* La-doped wurtzite GaN with La on 8.33% of cation sites, -1% biaxially strained (0001) film, disorder represented by a single Ga44La4N48 SQS, concerted polarization flip through the flat-layered hexagonal structure: HSE06 on r²SCAN+rVV10 geometries calculated bandgap energy (at the transition state) 2.49 eV